Simulation summary

CaHgCl4, sheet | PBE+D3(BJ) | theoretical minimum direct energy gap: 2.649 eV
Ba₂NbTiO₆ (No. 123) | DFT (PBEsol) (remark: without LO-TO splitting) | highest phonon wavenumber at q = 0 (without LO–TO splitting): 670 cm⁻¹
BVCSi (No. 160) | DFT-LDA | volume per atom: 8.9 A^3/atom
CaTiO3 (Imma) | MACE-MPA-0 (machine-learned potential) | E_f: -3.29 eV atom⁻¹ [expt.: CaTiO3 (Pnma): formation enthalpy -1660 kJ/mol (298 K)]
PtNiAl2 (P21), -0.8% biaxial strain in the (010) plane | DFT (PBEsol) | elastic strain energy: 1.783 meV per atom | direction-averaged in-plane stress σ_ip (positive for tension): -2.646 GPa
Ge₅Si₂C (No. 156) | DFT-LDA | volume per atom: 18.9 A^3/atom
VCo₃N (No. 221), +1.5% biaxial strain in the (001) plane | PET-OMat-S (machine-learned potential) | elastic strain energy: 6.439 meV per atom | direction-averaged in-plane stress σ_ip (positive for tension): 6.243 GPa
ordered Sc₀.₅Al₀.₅N (No. 156), on the lattice of GaAlN2 | GW (G₀W₀@PBE) | theoretical minimum direct energy gap: 4.151 eV